* Pt18Co3Ti6Zr [P-3m1]: DFT (PBE) mean atomic volume 15.1 Å³/atom
* HgCdTe2 [P3m1]: DFT (PBEsol) (remark: without LO-TO splitting) highest Γ-point phonon frequency 143 cm⁻¹